First-principles data

Crystal  Theory  E − E(R3m) [meV atom⁻¹]
B1 SiC  SevenNet-l3i5 (machine-learned potential)  745.8